Calculated properties

r2SCAN run on Y₁₆InRu₁₅O₄₈ (P1̄, #2) finished: maximum local magnetic moment = 0.61 Bohr magnetons, net magnetization = 0.01 T, energy advantage of parallel spin alignment over the best alternative arrangement = -8 meV per magnetic atom
r2SCAN+rVV10 run on La₃Si₂O (P1̄, #2) finished: maximum local magnetic moment = 0.03 Bohr magnetons, net magnetization = 0.03 T, magnitude of the spin polarisation of the Fermi-level density of states = 33 %
r2SCAN run on Zn₃₅MoO₃₆ (P3m1, #156) (remark: the magnetic order is undecided) finished: maximum local magnetic moment = 0.99 Bohr magnetons, net magnetization = 0.03 T, magnitude of the spin polarisation of the Fermi-level density of states = 7 %, energy advantage of parallel spin alignment over the best alternative arrangement = 0.0 meV per magnetic atom
r2SCAN+U run on RbYMnWO₆ (P2₁, #4) finished: maximum local magnetic moment = 4.03 Bohr magnetons, net magnetization = 0.00 T, energy advantage of parallel spin alignment over the best alternative arrangement = -4 meV per magnetic atom
r2SCAN run on MgRuO₄ (Cmcm, #63) finished: maximum local magnetic moment = 0.76 Bohr magnetons, net magnetization = 0.00 T, energy advantage of parallel spin alignment over the best alternative arrangement = -12 meV per magnetic atom
r2SCAN+rVV10 run on LiEu2Zn (P4/mmm) finished: maximum local magnetic moment = 6.94 Bohr magnetons, net magnetization = 0.00 T, magnitude of the spin polarisation of the Fermi-level density of states = 0.00 %, energy advantage of parallel spin alignment over the best alternative arrangement = -36 meV per magnetic atom
r2SCAN run on La₃Ir₂ (R3̄, #148) (remark: the magnetic order is undecided) finished: maximum local magnetic moment = 0.02 Bohr magnetons, net magnetization = 0.01 T
r2SCAN run on BiRu2O7 (I212121) finished: maximum local magnetic moment = 1.12 Bohr magnetons, net magnetization = 0.00 T, magnitude of the spin polarisation of the Fermi-level density of states = 0.00 %, energy advantage of parallel spin alignment over the best alternative arrangement = -63 meV per magnetic atom